DFT-r2SCAN gives Sr3LaTaAl3O12 in Amm2 a lattice constant a of 3.885 Å, a lattice constant b of 10.85 Å and a lattice constant c of 10.89 Å.